clean α-Al2O3(0001), surface Al atom (bonded to 3 O, and to N of the adsorbate; 0.6 Å above the adsorbate-free surface's top heavy atom) beside the adsorbed product of the step NH3 → NH2* + H* (NH3 dissociates at a bond to H), adsorbed at a surface density of 0.73 × 10¹⁴ per cm²; HSE06 ΔSCF on r2SCAN+rVV10 geometries (remark: its calibration, in a metal, may not carry over; the product may have lower forms); Al 2p3/2 binding energy (referenced to the vacuum level of the adsorbate-free surface, calibrated to one measured line) 78.01 eV